Computed values

ordered Sn0.5Ge2.5N4 (space group Pm, monoclinic), neutral nitrogen-site vacancy (VN) (site 7 of 8), simulation box of 28 atoms | r²SCAN (remark: doubtful) | total spin moment ms of the cell 0.333 Bohr magnetons | maximum spin magnetic moment on a single atom 0.023 Bohr magnetons
ScGaAl2N4 (space group Pm, monoclinic), substitutional oxygen impurity at the nitrogen site (ON) (next to 1 Al, 2 Ga and 1 Sc), biaxial ε∥ = +1.6% in (001) ∥ {10-10}_hex of the parent lattice, 12.5% O-doped | LDA (remark: doubtful) | total spin moment ms of the cell 0.000 Bohr magnetons | maximum spin magnetic moment on a single atom 0.000 Bohr magnetons
GeSi5C5Sn (space group R3, rhombohedral), substitutional phosphorus impurity at the silicon site (PSi) (site 2 of 3), site fraction 1/10 | LDA (remark: doubtful) | total spin moment ms of the cell 0.000 Bohr magnetons | maximum spin magnetic moment on a single atom 0.000 Bohr magnetons
ZnSiN2 (space group P3m1, trigonal), substitutional copper impurity at the zinc site (CuZn), site fraction 1/9 | GGA-PBE | total spin moment ms of the cell 0.997 Bohr magnetons | maximum spin magnetic moment on a single atom 0.316 Bohr magnetons
InGaAlP3 (space group P3m1), Si substituting for Al (site 1 of 2), 1 in 6 | LDA (remark: doubtful) | total spin moment ms of the cell 0.367 Bohr magnetons | maximum spin magnetic moment on a single atom 0.091 Bohr magnetons
LiOH (space group P4/nmm, tetragonal), substitutional lead impurity at the lithium site (PbLi), -1% biaxial strain in the (001) plane, 1/8 doping | SCAN | total spin moment ms of the cell 1 Bohr magnetons | maximum spin magnetic moment on a single atom 0.363 Bohr magnetons
HfSF2 (space group P4/mmm), neutral F vacancy, 32-atom cell | GGA-PBEsol | total spin moment ms of the cell 1 Bohr magnetons | maximum spin magnetic moment on a single atom 0.071 Bohr magnetons
B1 SrO, neutral strontium-site vacancy (VSr), simulation box of 32 atoms | PBE+D3(BJ) | total spin moment ms of the cell 1.998 Bohr magnetons | maximum spin magnetic moment on a single atom 0.197 Bohr magnetons
ordered GaP0.4As0.6 (space group I-4m2, tetragonal), neutral gallium-site vacancy (VGa) (next to 4 P), simulation box of 30 atoms | GGA-PBE | total spin moment ms of the cell 0.920 Bohr magnetons | maximum spin magnetic moment on a single atom 0.084 Bohr magnetons
Na6O2BrCl (space group Fm-3m, cubic), substitutional sulfur impurity at the chlorine site (SCl), site fraction 1/4 | r²SCAN | total spin moment ms of the cell 0.999 Bohr magnetons | maximum spin magnetic moment on a single atom 0.116 Bohr magnetons
LuSi2NbO8 (space group I-4m2, tetragonal), substitutional gallium impurity at the silicon site (GaSi) (site 1 of 2), site fraction 1/6 | GGA-PBE (remark: doubtful) | total spin moment ms of the cell 0.816 Bohr magnetons | maximum spin magnetic moment on a single atom 0.131 Bohr magnetons
SnGeS4 (space group I41/a), Sb substituting for Ge, 1 in 10 | PBE+D3(BJ) (remark: doubtful: the moment doesn't fit the electron count, so bands are partly filled on this k-mesh) | total spin moment ms of the cell 0.750 Bohr magnetons | maximum spin magnetic moment on a single atom 0.100 Bohr magnetons